DFT results

SnCSi6 [Pmm2] | MS-B86bl | heat of formation: 0.28 eV/atom
InCu2SiS4 [I-42m] | HSEsol+SOC | calculated Eg: 0.00 eV
HgMg3S3Se [R3m] | DFT (PBEsol) | softest optical mode frequency at q = 0 (negative if unstable): 27.58 cm-1
cadmium mercury telluride (CdHg2Te3) [P3m1] | DFT-LDA | volume per atom: 32.5 Å3/atom